Computed values

Compound; Symmetry; Case; Theory; Remark; Result
Σ5 (310)[001] symmetric tilt coincidence-site-lattice boundary in CsCl-type RuAl with S occupying the Ru site; -; replacing Ru at the most open boundary site, coverage of one solute atom per 0.84 nm²; r2SCAN meta-GGA; not checked against measurements; solute binding energy relative to a substitutional site in bulk RuAl, negative if bound -2.53 eV
the gas-phase abstraction MoO2F2 + CH3 → MoO2F + CH3F; -; -; PW6B95-D3(BJ)//ωB97X-D3(BJ); the same calculation in ωB97M-V missed its lab check on activation energies; enthalpy of activation at 298 K (doublet pathway, from separated reactants) 84.4 kJ mol⁻¹
CHCO* fragmentation step giving CH* + CO* on an Rh(211) slab; -; -; harmonic transition-state theory on rev-vdW-DF2; this method missed its lab check on barriers; "lg(k_fwd/s⁻¹) at 200 °C 7.1; lg(k_fwd/s⁻¹) at 300 °C 8.3; lg(k_fwd/s⁻¹) at 400 °C 9.1; log10(k_rev/s⁻¹) at 300 °C, per site at unit coverages -0.2"
low quartz (silica); -; substitutional Ir on the Si site (Ir_Si), spin state with total moment 2 μB for defect charge +1 and 3 μB for defect charge 0, metastable form of the defect at charge +1; HISS; such values missed their lab check; "E_em^vert (e⁻ capture, initial q = +1) 5.51 eV; vertical optical transition energy for electron ionization at q = 0 8.15 eV; vertical emission energy for recombination of a valence band hole with the defect in charge state 0 0.82 eV; vertical optical ionization energy, hole to the valence band, initial charge state +1 3.46 eV"
a-InGaZnO (In:Ga:Zn = 2:1:1); -; "O atom (bonded to 3 In and 1 Ga; 3.07 Å from the defect) at an O vacancy (charge 0; the missing O was bonded to 2 Ga and 1 Zn; nearest metals Zn at 1.5 Å, Ga at 1.6 Å, Ga at 2.3 Å, Ga at 2.5 Å and Ga at 3.4 Å)"; r2SCAN meta-GGA; "not checked against measurements; a learned potential made the glass; with the core hole its sign may differ"; "O 1s XPS binding energy shift (initial-state approximation) referenced to the mean of all O sites in the defect-free film 0.26 eV; initial-state contribution to the O 1s binding energy shift, referenced to the same atom with no defect present -0.17 eV"
hydrogenated amorphous silicon carbide (SiC:H) with 42% H (modelled as Si40C44H60); -; reaction Si-CH3 + HCl → Si-Cl + CH4 of one molecule with one Si-CH3 bond, at one 1.88 Å bond picked for a low transition state and as typical, with the attacked Si bonded to 4 C, and the leaving C to 3 H and 1 Si at angles of 106°, 108° and 120° to the bond; r2SCAN+rVV10; "not checked against measurements; the glass is a bond-switching model"; energy of the unreacted molecule adjacent to the bond vs. the isolated molecule and guest-free glass 0.26 eV
pair of neutral F and Ar atoms in vacuum; -; lowest-lying state found, central collision (b = 0), energy in the centre-of-mass frame; scalar-relativistic r2SCAN; not checked against measurements; "r_min(E = 1000 eV) 0.3592 angstrom; r_min(E = 3000 eV) 0.2202 angstrom"
gaseous CrOBr; -; name: bromooxochromium; binary-encounter-Bethe (BEB) theory on Hartree-Fock orbitals with an ωB97M-V threshold; "not checked against measurements; its ionization threshold is unsure; Hartree-Fock's electronic state may differ from DFT's"; "σ_ion (total, electron impact, 10 eV) 0.0504 Å²; σ_ion (total, electron impact, 12 eV) 0.461 Å²; σ_ion (total, electron impact, 15 eV) 1.65 Å²; σ_ion (total, electron impact, 20 eV) 3.56 Å²; σ_ion (total, electron impact, 30 eV) 6.00 Å²; σ_ion (total, electron impact, 50 eV) 7.91 Å²"
reduced-density amorphous InGaZnO4 (ρ = 5.53 g cm⁻³); -; "Zn atom (bonded to 4 O; 3.37 Å from the defect) at interstitial H (charge +1; as a hydroxyl; nearest metals Zn at 2.5 Å, Zn at 2.5 Å, In at 2.8 Å, Zn at 3.4 Å and In at 3.5 Å)"; LAK on r2SCAN geometries; "such values missed their lab check; a learned potential made the glass"; C_Q (e²qQ/h) of ⁶⁷Zn 46.4 MHz
Ru(0001), with a quarter layer of O in hcp hollows (2×2); -; "surface O atom (bonded to 3 Ru, and to Mo of the adsorbate; level with the adsorbate-free surface's top heavy atom) beside intact adsorbed MoCl5, coverage 0.99 per nm²"; r2SCAN+rVV10; at best metastable, as a reacted form is lower; "minimum O–Ru bond length 2.01 angstrom; longest O–Ru bond length 2.04 angstrom; bond length between surface O and adsorbate Mo 2.06 angstrom"
sapphire (alumina); -; substitutional Ge on the Al site (Ge_Al), charge -1, atom: Al with 6 O at 1.90 to 1.93 Å, 2.8 Å from the defect; HSE06 ΔSCF on r2SCAN geometries; such values missed their lab check, which had only other elements; Al 2p BE shift vs. pristine crystal -0.59 eV
gaseous Bi(NMe2)3; -; name: tris(dimethylamido)bismuth; ωB97M-V//ωB97X-D3(BJ); -; "N 2p component of the MO emptied upon vertical ionization 78 %; H 1s component of the MO emptied upon vertical ionization 18 %; root-mean-square radius of the orbital emptied on vertical ionisation 2.3 angstrom"
bixbyite indium oxide; -; O interstitial (O_i), charge -1, spin 1/2, about C1 symmetry, nucleus: O with 4 In at 2.10 to 2.42 Å and 1 O at 2.23 Å, 2.23 Å from the atom with the most spin; PBEsol on HSE06 geometries; this charge is never the stable one; "¹⁷O isotropic hyperfine coupling constant -52.5 MHz; uniaxial hyperfine constant b of the oxygen-17 nucleus (A∥ = a + 2b) -44.7 MHz; eQV_zz/h at the ¹⁷O nucleus -3.93 MHz; Voronoi spin population of the atom 0.283 electrons"
rock salt GaN with Sc on 33.3% of the cation sites; -; stress-free, one quasi-random Ga32Sc16N48 cell; r2SCAN+rVV10; this method missed its lab check; energy above the wurtzite phase 323.9 meV per formula unit
gaseous TaCl4(SMe); -; name: tetrachloro(methanethiolato)tantalum; ωB97X-D3(BJ); -; "Hirshfeld partial charge on tantalum 0.56 e; lowest Hirshfeld (stockholder) charge at any one chlorine centre -0.14 e; maximum Hirshfeld partial charge among the Cl atoms -0.12 e; Hirshfeld charge on the methanethiolato ligand -0.04 e"
gaseous SiBr(NMe2)2⁺; -; cation of: bromobis(dimethylamido)silicon; ωB97M-V//ωB97X-D3(BJ); -; 2S+1 (ground state) 1
a-InGaZnO (In:Ga:Zn = 1:3:2); -; "O atom (neighbours Ga at 1.83 Å (which has 4 O), Ga at 1.94 Å (5 O), In at 2.17 Å (5 O); 3.33 Å from the defect) at an O vacancy (charge +1; the missing O was bonded to 2 In and 2 Zn; nearest metals In at 1.9 Å, In at 2.3 Å, Zn at 2.3 Å, Zn at 2.4 Å and Zn at 3.4 Å)"; LAK on r2SCAN geometries; "not checked against measurements; a learned potential made the glass; this form is never the stable one in HSE06"; "¹⁷O isotropic hfcc -43.3 MHz; ¹⁷O hyperfine coupling A_xx (smallest-magnitude principal value) -35.0 MHz; intermediate-magnitude principal component of the oxygen-17 hyperfine interaction -35.4 MHz; principal value of A(¹⁷O) with the largest magnitude -59.5 MHz"
transition state of the gas-phase reaction Si(CH3)2(N(CH3)2)2 + Si(NH2)(OSiH3)3 → Si(CH3)2(N(CH3)2)(NHSi(OSiH3)3) + HN(CH3)2; -; "singlet path; second reactant: a molecular model of an amino group on oxide; surface modeled: silicon oxynitride"; ωB97X-D3(BJ); -; "length of the breaking Si–N bond 1.92 angstrom; MBO of the breaking Si–N bond 0.71; length of the breaking H–N bond 1.73 angstrom; MBO of the breaking H–N bond 0.13; incipient Si–N bond distance 2.42 angstrom; MBO of the forming Si–N bond 0.31"
a-InGaZnO (In:Ga:Zn = 5:1:3); -; O atom (bonded to 2 In and 2 Zn at 1.96 to 2.28 Å), defect-free, melt-quenched sample 3; r2SCAN with semicore states; "such values missed their lab check; a learned potential made the glass; the sign means little, as η is near 1"; ¹⁷O C_Q 1.72 MHz
clean Mo(110) vs. methylated amorphous SiO2 as a proxy for SiOCH, with Si-CH3 and OH densities of 2.8 and 1.4 nm⁻²; -; "initial uptake of MoCl5 after the inhibitor bis(dimethylamino)dimethylsilane (100 Pa; a full layer wherever it stays), at 10 Pa precursor"; transition-state theory on r2SCAN+rVV10 (no better than guessing on published processes); "this method missed its lab check on sticking probabilities; first steps on ideal surfaces, not a film's selectivity; one patch of a glass that a learned potential made; the slab may have a lower form; this approach missed its lab check on selectivity; uptake on Mo(110) is rough"; "base-10 logarithm of the uptake rate on Mo(110) relative to SiOCH at 250 °C 19.4; base-10 logarithm of the uptake rate on Mo(110) relative to SiOCH at 400 °C 16.2; base-10 logarithm of the uptake rate on Mo(110) relative to SiOCH at 550 °C 14.1"
amorphous Si3N4 with 4.3 NH2 and 4.3 NH per nm², carrying the product of Ru(dmbd)(CO)3 → Ru(dmbd)(CO)2* + CO; -; reaction Ru(dmbd)(CO)2* + H2 → Ru(dmbd)(CO)2(H2) (which leaves the surface), 1.16 nm² periodic slab model; r2SCAN+rVV10; "one patch of a glass that a learned potential made; the slab has a lower form"; "QTAIM charge of the reacting N atom at the transition state -1.61 e; QTAIM charge of the reacting Ru atom at the transition state 0.79 e"
gaseous B(vinyl)Cl2⁻; -; doublet, anion of: dichloro(vinyl)borane; ωB97X-D3(BJ); -; "B–C distance (center to ligand) 1.475 angstrom; min. B-Cl distance (centre to ligand) 1.824 angstrom; longest center-to-ligand B–Cl distance 1.831 angstrom; angle subtended at B by C and Cl 123 °; ∠Cl–B–Cl 114 °"
amorphous Ga-Zn oxide (Ga:Zn = 5:1); -; "Ga atom (neighbours O at 1.81, 1.84 and 1.86 Å; nearest metal Ga at 2.73 Å; 1.86 Å from the defect) with the most spin in its sphere at an O vacancy holding one H (charge 0; as H on metal; the missing O was bonded to 2 Ga and 1 Zn; nearest metals Ga at 1.8 Å, Ga at 2.0 Å, Zn at 2.4 Å, Ga at 3.1 Å and Ga at 3.1 Å)"; LAK on r2SCAN geometries; "not checked against measurements; a learned potential made the glass; the isotropic part lacks core polarization; this form is never the stable one in HSE06"; "⁶⁹Ga isotropic hyperfine coupling constant 958 MHz; principal hyperfine parameter A_ii(⁶⁹Ga), smallest by absolute value 890 MHz; intermediate-magnitude ⁶⁹Ga A-tensor principal component 894 MHz; ⁶⁹Ga hyperfine principal value (largest in magnitude) 1091 MHz"
crystalline InGaZnO4 (R3m) at a substitutional Si doping level of 3.1×10²¹/cm³ (In-site fraction 25%); -; crystal with separate Ga and Zn layers, neutral dopants in a periodic supercell, undoped r2SCAN lattice parameters, without SOC; r2SCAN meta-GGA; the same calculation in HSE06 missed its lab check; "calculated band-gap change ΔE_g for jellium electron doping of the pure host to the same carrier concentration -0.003 eV; absorption-edge blueshift for the pristine host with as many added electrons and a uniform compensating background 1.999 eV; Drude effective mass of the pure host with as many conduction electrons on a homogeneous positive background 0.656 m₀; unscreened Drude plasma energy with the dopants replaced by jellium at the same free-electron density 2.54 eV"
gaseous TaOF3⁺; -; doublet, cation of: trifluorooxotantalum; ωB97X-D3(BJ); -; "Hirshfeld partial charge on tantalum 1.34 e; Hirshfeld partial charge on oxygen -0.05 e; Hirshfeld charge q(F) per atom -0.10 e; Hirshfeld spin population ρ_spin(Ta) 0.06; Hirshfeld spin population ρ_spin(O) 0.91; Hirshfeld spin population ρ_spin of each F 0.00"
gas-phase abstraction Rh(acac)(cod) + OH → Rh(CH3C(O)CHC(CH2)O)(cod) + H2O; -; acac: acetylacetonate, cod: 1,5-cyclooctadiene; transition-state theory with Eckart tunneling on ωB97M-V//ωB97X-D3(BJ); "not checked against measurements; part of the path wasn't followed, so the barrier may be higher; overstated, as the saddle lies below the reactants"; "log₁₀[k_∞(100 °C)/(cm³ molec⁻¹ s⁻¹)] -12.4; log₁₀[k_∞(200 °C)/(cm³ molec⁻¹ s⁻¹)] -12.7; log₁₀[k_∞(300 °C)/(cm³ molec⁻¹ s⁻¹)] -12.9; log₁₀[k_∞(400 °C)/(cm³ molec⁻¹ s⁻¹)] -13.0"
bare Si(100) slab with p(2×2) dimer buckling; -; C atom (bonded to O and 2 C, and to Si of the surface) of intact adsorbed acetone, surface coverage 0.85 nm⁻²; HSE06 ΔSCF on r2SCAN+rVV10 geometries; not checked against measurements; core-level C 1s binding-energy shift (relative to C bonded to O and 2 C in gaseous acetone) -3.32 eV
YCoIn5; P4/mmm; r2SCAN structure; LAK + Boltzmann transport with a constant mean free path; the same calculation in r2SCAN missed its lab check; "initial slope dρ_H/dB of the ordinary Hall resistivity for B ∥ a at 295 K (negative if electron-like) 4.17 ×10⁻¹⁰ m³/C; ordinary weak-field Hall coefficient at 295 K with the field along the c axis (negative for electron-like carriers) -2.81 ×10⁻¹⁰ m³/C; low-field ordinary Hall constant at 295 K, averaged over field directions (positive if hole-like) 1.85 ×10⁻¹⁰ m³/C"
an isolated pair of neutral Ar and Cu atoms; -; lowest electronic state found, head-on collision, by centre-of-mass energy; scalar-relativistic LDA; not checked against measurements; "r_min(E = 1000 eV) 0.4998 angstrom; r_min(E = 3000 eV) 0.3327 angstrom"
Al3Sc; Pm-3m; interstitial N, most stable site, N next to 4 Al and 2 Sc, N taken from NH3 with release of H2; r2SCAN meta-GGA; not checked against measurements; "solution energy without ZPE correction 0.34 eV; E_sol (with ZPE) -0.09 eV"
gaseous MoCl3Br; -; name: bromotrichloromolybdenum; B2GP-PLYP-D3(BJ)//ωB97X-D3(BJ); not checked against measurements; "ionisation energy (vertical) 8.52 eV; adiabatic ionization energy 8.46 eV; EA_v 1.90 eV; adiabatic electron affinity 2.65 eV; vertical detachment energy of the anion 3.34 eV"
amorphous In-Ga-Zn oxide (In:Ga:Zn = 1:3:6); -; O atom (bonded to 1 In, 1 Ga and 2 Zn at 2.01 to 2.21 Å), defect-free, quenched sample 4; HSE06 on r2SCAN geometries; "such values missed their lab check; a learned potential made the glass"; ¹⁷O C_Q -2.37 MHz